With r2SCAN+U, we obtain for thallous cobaltinitrite (space group No. 202) a minimum nitrogen–oxygen bond distance d_min of 1.24 Å, a minimum cobalt–nitrogen bond distance d_min of 1.95 Å and a minimum thallium–oxygen bond distance d_min of 2.99 Å. With r2SCAN, we obtain for CsZn₂(BO₃)Cl₂ (space group No. 155) a minimum boron–oxygen bond distance d_min of 1.38 Å, a minimum zinc–oxygen bond distance d_min of 1.95 Å, a minimum zinc–chlorine bond distance d_min of 2.26 Å and a minimum cesium–chlorine bond distance d_min of 3.44 Å. With r2SCAN+rVV10, we obtain for TlNdSe2 (space group R-3m) a minimum neodymium–selenium bond distance d_min of 2.96 Å and a minimum thallium–selenium bond distance d_min of 3.30 Å. Calculations on TbFeC2 (space group Amm2) with r2SCAN yield a shortest C–C bond length of 1.41 Å, a minimum iron–carbon bond distance d_min of 1.92 Å and a minimum terbium–carbon bond distance d_min of 2.61 Å. Calculations on barium hexafluorohafnate (space group No. 67) with r2SCAN yield a minimum hafnium–fluorine bond distance d_min of 2.03 Å and a minimum barium–fluorine bond distance d_min of 2.61 Å. Calculations on Ca6GeO8 (space group Fm-3m) with r2SCAN yield a minimum germanium–oxygen bond distance d_min of 1.97 Å and a minimum calcium–oxygen bond distance d_min of 2.35 Å. Calculations on BaY₂CoO₅ (space group No. 62) with r2SCAN+U yield a minimum cobalt–oxygen bond distance d_min of 2.00 Å, a minimum yttrium–oxygen bond distance d_min of 2.30 Å and a minimum barium–oxygen bond distance d_min of 2.70 Å. With r2SCAN, we obtain for BaCu₂O₄ (space group No. 88) a minimum copper–oxygen bond distance d_min of 1.83 Å and a minimum barium–oxygen bond distance d_min of 2.69 Å. Calculations on Sr2MnSbO6 (space group I4/m) with r2SCAN+U yield a minimum manganese–oxygen bond distance d_min of 1.93 Å, a minimum antimony–oxygen bond distance d_min of 1.96 Å and a minimum strontium–oxygen bond distance d_min of 2.62 Å. Calculations on pyrochlore neodymium stannate with r2SCAN yield a minimum tin–oxygen bond distance d_min of 2.07 Å and a minimum neodymium–oxygen bond distance d_min of 2.30 Å. Calculations on orthorhombic holmium aluminate with r2SCAN yield a minimum aluminum–oxygen bond distance d_min of 1.90 Å and a minimum holmium–oxygen bond distance d_min of 2.23 Å. Calculations on CaVTeO₆ (space group No. 163) with r2SCAN yield a minimum tellurium–oxygen bond distance d_min of 1.93 Å, a minimum vanadium–oxygen bond distance d_min of 1.94 Å and a minimum calcium–oxygen bond distance d_min of 2.40 Å. With r2SCAN, we obtain for CuGaCr₄Se₈ (space group No. 216) a minimum copper–selenium bond distance d_min of 2.41 Å, a minimum gallium–selenium bond distance d_min of 2.43 Å and a minimum chromium–selenium bond distance d_min of 2.50 Å. With r2SCAN, we obtain for double perovskite NaGdMgWO₆ a minimum tungsten–oxygen bond distance d_min of 1.82 Å, a minimum magnesium–oxygen bond distance d_min of 2.05 Å, a minimum gadolinium–oxygen bond distance d_min of 2.29 Å and a minimum sodium–oxygen bond distance d_min of 2.32 Å. With r2SCAN, we obtain for C15 YbPt₂ a shortest Pt–Pt bond length of 2.69 Å and a minimum ytterbium–platinum bond distance d_min of 3.16 Å. With r2SCAN, we obtain for SrLaCuGaO5 (space group Cm) a minimum gallium–oxygen bond distance d_min of 1.82 Å, a minimum copper–oxygen bond distance d_min of 1.92 Å, a minimum lanthanum–oxygen bond distance d_min of 2.41 Å and a minimum strontium–oxygen bond distance d_min of 2.50 Å. With r2SCAN, we obtain for SrMgSbF (space group No. 129) a minimum strontium–fluorine bond distance d_min of 2.54 Å and a minimum magnesium–antimony bond distance d_min of 2.85 Å. Calculations on CsYbSe₂ (space group No. 194) with r2SCAN+rVV10 yield a minimum ytterbium–selenium bond distance d_min of 2.85 Å and a minimum cesium–selenium bond distance d_min of 3.56 Å. Calculations on Sm2SnS5 (space group Pbam) with r2SCAN yield a minimum tin–sulfur bond distance d_min of 2.57 Å and a minimum samarium–sulfur bond distance d_min of 2.78 Å. Calculations on RbBiO₂ (space group No. 15) with r2SCAN yield a minimum bismuth–oxygen bond distance d_min of 2.08 Å and a minimum rubidium–oxygen bond distance d_min of 2.85 Å. With r2SCAN+U, we obtain for Ni₃Mo₂O₈(TeO₃) (space group No. 12) a minimum molybdenum–oxygen bond distance d_min of 1.74 Å, a minimum tellurium–oxygen bond distance d_min of 1.87 Å and a minimum nickel–oxygen bond distance d_min of 2.01 Å. With r2SCAN+U, we obtain for Ba2YCoO5 (space group P21/c) a minimum cobalt–oxygen bond distance d_min of 1.82 Å, a minimum yttrium–oxygen bond distance d_min of 2.18 Å and a minimum barium–oxygen bond distance d_min of 2.65 Å. With r2SCAN+rVV10, we obtain for mercurous tungstate (space group No. 15) a minimum tungsten–oxygen bond distance d_min of 1.76 Å and a minimum mercury–oxygen bond distance d_min of 2.18 Å. Calculations on BaAg2SnSe3S (space group P1) with r2SCAN+rVV10 yield a minimum tin–sulfur bond distance d_min of 2.41 Å, a minimum silver–sulfur bond distance d_min of 2.49 Å, a minimum tin–selenium bond distance d_min of 2.53 Å, a minimum silver–selenium bond distance d_min of 2.56 Å and a minimum barium–sulfur bond distance d_min of 3.34 Å.